1. SnBr$_{4}$ adsorbed on the clean Cu(111) surface, coverage 1.14 per nm², reacted: split into SnBr2 (on Cu) and 2 × Br (on Cu), 2 Br-Sn bonds opened: vdW-DF2 shortest bond from adsorbate Br to surface Cu 2.60 angstrom